Simulation summary

H2AsPZrO6 (No. 143) was studied in SevenNet-0+D3(BJ) (machine-learned potential), where its bulk modulus B_0 equals 26 GPa.
Within PET-OMat-S (machine-learned potential), HfTaNbC3 (No. 164) is found to have a bulk modulus B_0 of 275 GPa.
ordered FeSi0.5Ge0.5 (No. 123) was studied in LDA, where its bulk modulus B_0 equals 248 GPa.
Within GGA-PBEsol, Mg3Hf3Ir3InGa2 (No. 44) is found to have a bulk modulus B_0 of 152 GPa.
In4Bi3P (No. 215) was studied in PET-OMAD-S (machine-learned potential), where its bulk modulus B_0 equals 41 GPa.
ZrTi2S5Se (No. 156) was studied in HSE06+D3(BJ), where its bulk modulus B_0 equals 48 GPa.
LaY2Ga (No. 25) was studied in r²SCAN (remark: doubtful: it relaxed to a cell whose proportions differ from the given one's by over 8%), where its bulk modulus B_0 equals 43 GPa.
HfTiCu (I4mm) was studied in GGA-PBEsol, where its bulk modulus B_0 equals 133 GPa.